Calculated properties

- WF6* → WF5* + F* on H-precovered, Si-terminated tetragonal WSi2(112) (7.2 H/nm²), slab area 1.24 × 10⁻¹⁴ cm² per cell: r2SCAN+rVV10//rev-vdW-DF2 (remark: the same calculation in rev-vdW-DF2 missed its lab check on clean surfaces' barriers; the layer rearranges into a higher form than its reference, and a lower one may exist; any barrier to entering the layer is left out; only an estimate, as no saddle converged) transition-state energy relative to the gas-phase reactant -0.50 eV
- the reaction HCl* → Cl* + H* on Rh(211) precovered with 5.6 Cl per nm², 1.07 nm² cell: RPBE//rev-vdW-DF2 (remark: any barrier to entering the layer is left out) transition-state energy relative to the gas-phase reactant 0.34 eV
- CH3CH2I* dissociation to C2H5* + I* on PF3/Mo(110) with 3.6 PF3 species/nm², slab area 1.12 × 10⁻¹⁴ cm² per cell: optB88-vdW//rev-vdW-DF2 (remark: the same calculation in rev-vdW-DF2 missed its lab check on clean surfaces' barriers; any barrier to entering the layer is left out; further bonds break past the saddle) transition-state energy relative to the gas-phase reactant -1.68 eV
- CH3CH(CH3)OH* → CH3C(CH3)OH* + H* on Ir(111) precovered with 1.9 hfac nm⁻², 1.61 nm² cell, hfac: hexafluoroacetylacetonate: r2SCAN+rVV10//rev-vdW-DF2 (remark: the same calculation in rev-vdW-DF2 missed its lab check on clean surfaces' barriers; the barrier may be too low, as DFT didn't follow the whole path; any barrier to entering the layer is left out) transition-state energy relative to the gas-phase reactant -0.60 eV
- RuCl2(CO)3* → RuCl2(CO)2* + CO* on Ru(0001) precovered with 15.7 Zn atoms/nm², slab area 1.02 × 10⁻¹⁴ cm² per cell: rev-vdW-DF2 (remark: this method missed its lab check on clean surfaces' barriers) transition-state energy relative to the gas-phase reactant -1.05 eV, transition-state energy relative to that on the clean surface, both referenced to the gas phase 3.59 eV
- the reaction MoI4* → MoI3* + I* on Si-terminated Mo3Si(110) precovered with 7.4 Cl per nm², 1.35 nm² cell: rev-vdW-DF2 (remark: this method missed its lab check on clean surfaces' barriers; the layer rearranges into a higher form than its reference, and a lower one may exist; any barrier to entering the layer is left out) transition-state energy relative to the gas-phase reactant -0.81 eV
- the reaction Si2Cl6* → 2 SiCl3* on Ni/Si-terminated NiSi(111) precovered with 5.2 Cl per nm², 1.16 nm² cell: RPBE//rev-vdW-DF2 (remark: the search may have missed a lower arrangement of the layer; only an estimate, as no saddle converged) transition-state energy relative to the gas-phase reactant 4.23 eV
- the reaction SiH3N(CH3)2* → N(CH3)2* + SiH3* on Co/Si-terminated CoSi(100) precovered with 3.2 Me-amd per nm², 1.56 nm² cell, Me-amd: N,N'-dimethylacetamidinate: RPBE//rev-vdW-DF2 (remark: the layer has a lower arrangement that the search missed; only an estimate, as no saddle converged) transition-state energy relative to the gas-phase reactant 2.65 eV
- reaction Ni(CH2CHCH2)(Cp)* → Ni(cyclo[CCHCHCHCH])(CH2CHCH2)* + H* on Ni-terminated δ-Ni2Si(100) (axes b < a < c) precovered with 7.6 H per nm², slab area 1.05 × 10⁻¹⁴ cm² per cell: r2SCAN+rVV10//rev-vdW-DF2 (remark: the same calculation in rev-vdW-DF2 missed its lab check on clean surfaces' barriers; the layer rearranges into a higher form than its reference, and a lower one may exist; DFT didn't follow the whole path) transition-state energy relative to the gas-phase reactant -0.98 eV
- surface reaction Si3H8(ad) → SiH3SiHSiH3(ad) + H(ad) on the Si termination of C54-TiSi2(111) in the presence of 15.4 preadsorbed F atoms per nm², slab area 1.36 × 10⁻¹⁴ cm² per cell: RPBE//rev-vdW-DF2 (remark: the layer has a lower arrangement that the search missed; the surface itself rearranges; counts from the reactant's rearranged layer; the top may be too high, as its layer is in a higher form than the reactant's; may include a further rebuilding of the surface) transition-state energy relative to the gas-phase reactant 3.05 eV
- reaction Al(N(CH3)2)3* → Al(N(CH3)2)2* + N(CH3)2* on Al/Ni-terminated NiAl(110) precovered with 1.2 iPr-dad per nm², 1.64 nm² cell, iPr-dad: 1,4-diisopropyl-1,4-diazabutadiene: RPBE//rev-vdW-DF2 (remark: any barrier to entering the layer is left out) transition-state energy relative to the gas-phase reactant 1.93 eV
- dissociation of AlI3* into AlI2* and I* on the Al-terminated θ-CuAl2(001) surface precovered with 8.2 Cl atoms/nm², slab area 1.46 × 10⁻¹⁴ cm² per cell: RPBE//rev-vdW-DF2 (remark: the surface itself rearranges; the layer rearranges into a higher form than its reference, and a lower one may exist; any barrier to entering the layer is left out) transition-state energy relative to the gas-phase reactant 1.36 eV
- Si2Cl6* → SiCl2SiCl3* + Cl* over Si-terminated CoSi2(111) in the presence of 5.4 CH2CHCH2 per nm², slab area 1.12 × 10⁻¹⁴ cm² per cell: rev-vdW-DF2 (remark: this method missed its lab check on clean surfaces' barriers; the barrier may be too high, as the path starts above the reactants' lowest state; the surface itself rearranges; the layer rearranges into a higher form than its reference, and a lower one may exist; the barrier may be too low, as DFT didn't follow the whole path) transition-state energy relative to the gas-phase reactant 0.76 eV
- SiH3N(CH3)2* → SiH2N(CH3)2* + H* on F-precovered, Si-terminated tetragonal MoSi2(112) (14.5 F/nm²), slab area 1.24 × 10⁻¹⁴ cm² per cell: optB88-vdW//rev-vdW-DF2 (remark: the same calculation in rev-vdW-DF2 missed its lab check on clean surfaces' barriers; the layer has a lower arrangement that the search missed; the barrier may be too high, as the path starts above the reactants' lowest state; the surface itself rearranges; the layer rearranges into a higher form than its reference, and a lower one may exist; may include a further rebuilding of the surface) transition-state energy relative to the gas-phase reactant 0.43 eV, transition-state energy relative to that on the clean surface, both referenced to the gas phase 1.27 eV
- the reaction ScCp3* → ScCp2* + (Cp)* on Al/Sc-terminated Al3Sc(111) precovered with 10.3 Sc per nm², 2.03 nm² cell: rev-vdW-DF2 (remark: this method missed its lab check on clean surfaces' barriers; the program warned about an electronic state; only an estimate, as no saddle converged) transition-state energy relative to the gas-phase reactant -3.69 eV
- SiH3N(CH3)2(ads) → SiH2N(CH3)2(ads) + H(ads) over Cl-precovered (7.2 per nm²) Ru/Si-terminated RuSi(110) of the CsCl type, slab area 0.97 × 10⁻¹⁴ cm² per cell: optB88-vdW//rev-vdW-DF2 (remark: the same calculation in rev-vdW-DF2 missed its lab check on clean surfaces' barriers; the barrier may be too high, as the path starts above the reactants' lowest state; the surface itself rearranges; the layer rearranges into a higher form than its reference, and a lower one may exist) transition-state energy relative to the gas-phase reactant -0.58 eV, transition-state energy relative to that on the clean surface, both referenced to the gas phase 1.26 eV